Calculated properties

C at an interstitial site near the interface between (1-100)-oriented 4H-SiC and its SiO<sub>2</sub> overlayer, 1.1 Å into the amorphous SiO2 from interface 1, bonded to 1 C + 1 O at charge +2, bonded to 1 O + 2 Si at charge -2; DFT-HSE06 (remark: one site in one model; shallow levels aren't counted; includes a wider rearrangement of the stack; the defect moves or rebonds away from this site); stable charge state in the p-type limit (E<sub>F</sub> at the top of the 4H-SiC valence band) 2 e; equilibrium charge state at E<sub>F</sub> = E<sub>C</sub> in 4H-SiC -1 e